10 µm of 3C-C, doped to 1e16 cm⁻³ / PBE bands corrected to HSE06 with PBE electron-phonon scattering, in an energy-diffusion equation / field giving 10⁴ impact ionizations per electron per centimeter 5.22 MV/cm
14-µm-thick zinc-blende BP drift layer with a doping concentration of 2×10¹⁵ cm⁻³ / PBE bands corrected to HSE06 with PBE electron-phonon scattering, in an energy-diffusion equation / field giving 10⁴ impact ionizations per electron per centimeter 0.963 MV/cm
10-µm-thick zinc-blende SiC drift layer with a doping concentration of 3.5×10¹⁵ cm⁻³ / PBE bands corrected to HSE06 with PBE electron-phonon scattering, in an energy-diffusion equation / field giving 10⁴ impact ionizations per electron per centimeter 1.27 MV/cm
40-µm-thick zinc-blende AlGaN2 drift layer with a doping concentration of 2×10¹⁵ cm⁻³ / PBE bands corrected to HSE06 with PBE electron-phonon scattering, in an energy-diffusion equation / field giving 10⁴ impact ionizations per electron per centimeter 3.75 MV/cm